Simulation summary

Formula	Space group	Method	Result
tetragonal Ga3Ba2Ge5	P-4m2, No. 115	r²SCAN	average interband dielectric loss factor ε″ over the 800–2500 nm band 28
monoclinic TlPbO5As	C2/c, No. 15	r2SCAN shifted to the HSE06 gap	n(0) 2.08; high-frequency relative permittivity 4.33; refractive index at 589 nm 2.15; birefringence in the long-wavelength limit 0.101; birefringence (λ = 589 nm) 0.118; reciprocal dispersive power 21